Simulation summary

Task: estimate the r²SCAN result for ZnZr6S4 [Cmcm].
Answer: B0 126 GPa

Q: What does r2SCAN+rVV10 give for ZrNb2WO4(AsO4)4 [I4]?
A: The B0 is 70 GPa.

Q: What does r²SCAN give for Ru2OsGa3Al3 intermetallic [P4/nmm]?
A: The B0 is 189 GPa.

Q: What does r²SCAN give for TiNbMn2Co4 [P4/mmm]?
A: The B0 is 176 GPa.

Q: What does r²SCAN give for the zinc beryllium telluride ZnBe3Te4 [I-43m]?
A: The B0 is 57 GPa.

Task: estimate the r²SCAN result for LaAuAl3 intermetallic [I4mm].
Answer: B0 92 GPa

Q: What does r²SCAN give for the gallium hafnium niobium oxide GaHfNbO6 [I-4]?
A: The B0 is 207 GPa.

Task: estimate the r²SCAN result for β-LiAlO2.
Answer: B0 100 GPa

Task: estimate the r2SCAN+U result for Cu2MgO4 [I41/amd].
Answer: B0 84 GPa

Task: estimate the r2SCAN+U result for 2H-BaNiO3.
Answer: B0 99 GPa

Q: What does r²SCAN give for MnAg7 intermetallic [Fm-3m]?
A: The B0 is 101 GPa.

Q: What does r2SCAN+rVV10 give for BiCdO2F [Pnma]?
A: The B0 is 46 GPa.

Q: What does r²SCAN give for the scandium magnesium nitride Sc3Mg7N2 [P-3m1]?
A: The B0 is 62 GPa.

Q: What does r2SCAN+rVV10 give for Cs3InSbAs [Ima2]?
A: The B0 is 15 GPa.

Task: estimate the r²SCAN result for the lanthanum chromium oxide LaCr7O12 [Im-3].
Answer: B0 223 GPa

Q: What does r2SCAN+rVV10 give for AgHgZn intermetallic [I4mm]?
A: The B0 is 89 GPa.

Task: estimate the LDA result for Mg2Ti6Zn intermetallic [I4/mmm].
Answer: B0 91 GPa

Task: estimate the r²SCAN result for VIrGe [F-43m].
Answer: B0 205 GPa

Q: What does r²SCAN give for Zr3GeC [Cmcm]?
A: The B0 is 153 GPa.

Q: What does r²SCAN give for the manganese tin sulfide Mn3Sn2S2 [R-3m]?
A: The B0 is 45 GPa.

Task: estimate the r2SCAN+rVV10 result for rock salt KI.
Answer: B0 14 GPa
In the lab, KI (Fm-3m) shows a bulk modulus of 12.15 GPa (rock salt, single crystal, 298 K, adiabatic, ultrasonic pulse).

Task: estimate the r2SCAN+rVV10 result for CaHf3S6 [I41/amd].
Answer: B0 66 GPa

Q: What does r2SCAN+U give for the hafnium vanadium oxide Hf3V4O16 [P-1]?
A: The B0 is 67 GPa.

Task: estimate the r²SCAN result for TaBO4 [I41/a].
Answer: B0 321 GPa